| formula | symmetry | system | theory | remark | volume per atom [A^3/atom] |
|---|---|---|---|---|---|
| MgFBr | P63/mmc, hexagonal | uniaxial [1-100] strain of -1.2% | r²SCAN | - | 23 |
| Mn6RuPtN2 | P4/mmm, tetragonal | - | GGA-PBEsol | doubtful | 11 |
| HfZrSi2O8 | I-4m2 | +3% uniaxial strain along [001] | PET-OMat-S+D3(BJ) (machine-learned potential) | - | 11 |
| Pb3Si5 | P3m1, trigonal | - | PET-MAD-S 1.6 (machine-learned potential) | - | 27 |
| TaSbSe5 | I4mm, tetragonal | - | GGA-PBE | - | 47 |
| CsAlSeTe | Fmmm, orthorhombic | uniaxial [010] strain of +1.5% | PET-MAD-S 1.6 (machine-learned potential) | - | 35 |
| ordered CuIn0.5Al0.5Se2 | I-4, tetragonal | - | PET-OMat-S (machine-learned potential) | - | 24 |
| PbCdTe2 | P3m1, trigonal | under 2 GPa pressure | LDA | - | 36 |
| GeC | R-3m, rhombohedral | under 3 GPa pressure | PBE+D3(BJ) | - | 14 |
| WRu3O8 | C2/m, monoclinic | - | GGA-PBEsol | - | 11 |
| TlKAs2F12 | P-1, triclinic | - | PET-MAD-S 1.6 (machine-learned potential) | - | 14 |
| Mo2Ag2Cu | I4mm, tetragonal | - | r²SCAN | - | 15 |